First-principles data

C15H14O6 [P21] | r²SCAN+rVV10 | nearest-neighbour bond length d(C–H) 1.08 angstrom | nearest-neighbour bond length d(C–O) 1.21 angstrom | shortest C–C bond length 1.33 angstrom
HfTaGa [Fmmm] | r²SCAN | shortest Ga–Ga bond length 2.58 angstrom | nearest-neighbour bond length d(Ta–Ga) 2.75 angstrom | nearest-neighbour bond length d(Hf–Ga) 2.78 angstrom
Ba2CuO2F [R-3m] | r²SCAN | nearest-neighbour bond length d(Cu–O) 1.79 angstrom | nearest-neighbour bond length d(Ba–O) 2.54 angstrom | nearest-neighbour bond length d(Ba–F) 2.95 angstrom
Ti2CuAu2 [C2/m] | r²SCAN | nearest-neighbour bond length d(Cu–Au) 2.68 angstrom | nearest-neighbour bond length d(Ti–Cu) 2.69 angstrom | nearest-neighbour bond length d(Ti–Au) 2.71 angstrom
Y2Cu3Ga5 [Ibam] | r²SCAN | nearest-neighbour bond length d(Cu–Ga) 2.35 angstrom | nearest-neighbour bond length d(Y–Ga) 2.99 angstrom
VGa12Al6 [R-3] | r²SCAN | nearest-neighbour bond length d(Ga–Al) 2.59 angstrom | nearest-neighbour bond length d(V–Ga) 2.72 angstrom
CdScPuO6 [P-31c] | r²SCAN+U | nearest-neighbour bond length d(Pu–O) 2.00 angstrom | nearest-neighbour bond length d(Sc–O) 2.11 angstrom | nearest-neighbour bond length d(Cd–O) 2.34 angstrom
SrIrZn [Imma] | r²SCAN | nearest-neighbour bond length d(Ir–Zn) 2.72 angstrom | nearest-neighbour bond length d(Sr–Ir) 3.08 angstrom
CaPtAl [Pbcm] | r²SCAN | nearest-neighbour bond length d(Pt–Al) 2.53 angstrom | nearest-neighbour bond length d(Ca–Pt) 3.00 angstrom
KNaZn2P2 [P-3m1] | r²SCAN | nearest-neighbour bond length d(Zn–P) 2.33 angstrom | nearest-neighbour bond length d(Na–Zn) 3.13 angstrom | nearest-neighbour bond length d(K–P) 3.44 angstrom
LaMnCo2 [R-3m] | r²SCAN | nearest-neighbour bond length d(Mn–Co) 2.47 angstrom | nearest-neighbour bond length d(La–Co) 2.74 angstrom
MnCuSb2 [Amm2] | r²SCAN | nearest-neighbour bond length d(Mn–Cu) 2.65 angstrom | nearest-neighbour bond length d(Cu–Sb) 2.73 angstrom
TiVRhGa [F-43m] | r²SCAN | nearest-neighbour bond length d(Ti–Rh) 2.66 angstrom | nearest-neighbour bond length d(Ti–V) 2.66 angstrom | nearest-neighbour bond length d(V–Ga) 2.66 angstrom
Ti4AsN2S [P-6m2] | r²SCAN | nearest-neighbour bond length d(Ti–N) 2.12 angstrom | nearest-neighbour bond length d(Ti–S) 2.51 angstrom | nearest-neighbour bond length d(Ti–As) 2.60 angstrom
Y4Rh3Ge [Pmm2] | r²SCAN | nearest-neighbour bond length d(Rh–Ge) 2.61 angstrom | shortest Rh–Rh bond length 2.76 angstrom | nearest-neighbour bond length d(Y–Rh) 2.87 angstrom
C2H9B7Sb2 [Pna21] | r²SCAN+rVV10 | nearest-neighbour bond length d(C–H) 1.09 angstrom | nearest-neighbour bond length d(B–H) 1.19 angstrom | nearest-neighbour bond length d(C–Sb) 2.23 angstrom
Cs2RbMg3H9 [R-3m] | r²SCAN | nearest-neighbour bond length d(Mg–H) 1.98 angstrom | nearest-neighbour bond length d(Rb–H) 3.07 angstrom | nearest-neighbour bond length d(Cs–H) 3.10 angstrom
W2O2(PO4)(P2O7) [P-1] | r²SCAN+U | nearest-neighbour bond length d(P–O) 1.49 angstrom | nearest-neighbour bond length d(W–O) 1.68 angstrom
CuReF6 [P-1] | r²SCAN | nearest-neighbour bond length d(Re–F) 1.93 angstrom | nearest-neighbour bond length d(Cu–F) 1.96 angstrom
CuNi2Co3S8 [R3m] | r²SCAN | nearest-neighbour bond length d(Ni–S) 2.18 angstrom | nearest-neighbour bond length d(Cu–S) 2.22 angstrom | nearest-neighbour bond length d(Co–S) 2.23 angstrom
AgCu2F4 [C2/c] | r²SCAN+U | nearest-neighbour bond length d(Cu–F) 1.89 angstrom | nearest-neighbour bond length d(Ag–F) 2.44 angstrom
K3Ce3CrS8 [R-3m] | r²SCAN+rVV10 | nearest-neighbour bond length d(Cr–S) 2.52 angstrom | nearest-neighbour bond length d(Ce–S) 2.80 angstrom | nearest-neighbour bond length d(K–S) 3.15 angstrom
ordered MoTe1.5Se0.5 [P-6m2] | r²SCAN+rVV10 | nearest-neighbour bond length d(Mo–Se) 2.57 angstrom | nearest-neighbour bond length d(Mo–Te) 2.71 angstrom
Na4LiV3O8 [C2/m] | r²SCAN+U | nearest-neighbour bond length d(V–O) 1.89 angstrom | nearest-neighbour bond length d(Li–O) 2.07 angstrom | nearest-neighbour bond length d(Na–O) 2.25 angstrom